Simulation summary

| Compound | Space group | System | Method | Remark | Result | experimental value |
|---|---|---|---|---|---|---|
| C3H9Br2IO | C2/c | - | DFT-PBEsol | - | lowest zone-centre optic mode frequency (negative when imaginary) 16.09 cm-1; average high-frequency dielectric constant 3.369; long-wavelength index of refraction (isotropic average) 1.835 | - |
| TaZr2Ru4Ge2Si2 | Immm | - | PET-OMAD-S (machine-learned potential) | - | lowest zone-centre optic mode frequency (negative when imaginary) 84.45 cm-1 | - |
| LiAgGe2 | P-6m2 | - | DFT (r2SCAN) | - | lowest zone-centre optic mode frequency (negative when imaginary) -30.41 cm-1 | - |
| intermetallic YAu2Sn2 | P4/nmm | - | DFT (r2SCAN) | - | lowest zone-centre optic mode frequency (negative when imaginary) -37.31 cm-1 | - |
| Bi2SbSe4 | Imma | - | GFN1-xTB (tight binding) | doubtful: it relaxed to a cell whose proportions differ from the given one's by over 8% | lowest zone-centre optic mode frequency (negative when imaginary) -86.73 cm-1 | - |
| intermetallic PuAl2 | P6/mmm | - | DFT (r2SCAN) | not the ground state; doubtful: it relaxed to a cell whose proportions differ from the given one's by over 8% | lowest zone-centre optic mode frequency (negative when imaginary) 175.5 cm-1 | - |
| intermetallic Mn2FePtNi2 | P4mm | - | MACE-MPA-0 (machine-learned potential) | - | lowest zone-centre optic mode frequency (negative when imaginary) 82.79 cm-1 | - |
| SrPdPt2O6 | Cmmm | - | DFT-PBEsol | - | lowest zone-centre optic mode frequency (negative when imaginary) 104.7 cm-1 | - |
| TaMoAsP | Imm2 | - | PET-OMat-S (machine-learned potential) | - | lowest zone-centre optic mode frequency (negative when imaginary) 124.6 cm-1 | - |
| Co3Pt3Cu | Cm | - | DFT-PBEsol | - | lowest zone-centre optic mode frequency (negative when imaginary) 80.66 cm-1 | - |
| intermetallic ZrCo5 | F-43m | - | DFT-PBEsol | - | lowest zone-centre optic mode frequency (negative when imaginary) 118.8 cm-1 | - |
| potassium vanadium selenide KVSe2 | P63/mmc | - | DFT (LDA) | - | lowest zone-centre optic mode frequency (negative when imaginary) 45.42 cm-1 | - |
| intermetallic Cr3Fe | Pm-3n | - | DFT-PBEsol | doubtful | lowest zone-centre optic mode frequency (negative when imaginary) 157.8 cm-1 | - |
| intermetallic U2Zr | P6/mmm | - | DFT (r2SCAN) | - | lowest zone-centre optic mode frequency (negative when imaginary) 108.9 cm-1 | - |
| intermetallic Mg2ScPt9 | R-3m | - | MACE-MPA-0 (machine-learned potential) | - | lowest zone-centre optic mode frequency (negative when imaginary) -42.15 cm-1 | - |
| lead(IV) sulfide | P4/nmm | cell parameters taken from NpS2 | PET-OMat-S (machine-learned potential) | - | lowest zone-centre optic mode frequency (negative when imaginary) -34.54 cm-1 | - |
| Zn6CTeCl6 | P4/mmm | - | PET-OMat-S (machine-learned potential) | - | lowest zone-centre optic mode frequency (negative when imaginary) -250.0 cm-1 | - |
| C4H5BrN2O | P-1 | - | rVV10 | - | lowest zone-centre optic mode frequency (negative when imaginary) 35.45 cm-1 | - |
| NbCr3Al2C2 | P3m1 | - | DFT-PBEsol | - | lowest zone-centre optic mode frequency (negative when imaginary) 96.14 cm-1 | - |
| Sn2AsP | Amm2 | - | PET-MAD-S 1.6 (machine-learned potential) | - | lowest zone-centre optic mode frequency (negative when imaginary) 41.64 cm-1 | - |
| tin lead silicide Sn3Pb4Si3 | Imm2 | - | PET-OMAD-S (machine-learned potential) | - | lowest zone-centre optic mode frequency (negative when imaginary) 16.79 cm-1 | - |
| Nb2MoAu2 | I4/mmm | - | hybrid DFT (HSE06) | - | lowest zone-centre optic mode frequency (negative when imaginary) 101.5 cm-1 | - |
| Mg2Mn2S3Te | R3m | - | DFT-PBEsol | - | lowest zone-centre optic mode frequency (negative when imaginary) 30.79 cm-1 | - |
| willemite-II silicon nitride | - | +1.5% biaxial strain parallel to (001) | DFT-PBEsol | - | lowest zone-centre optic mode frequency (negative when imaginary) 268.0 cm-1; average high-frequency dielectric constant 4.769; long-wavelength index of refraction (isotropic average) 2.184; refractive index difference ne − no -0.012 | unstrained Si3N4 (amorphous): electronic permittivity = 3.8; unstrained Si3N4 (amorphous, noncrystalline): refractive index = 2.022 (at 619.9 nm) |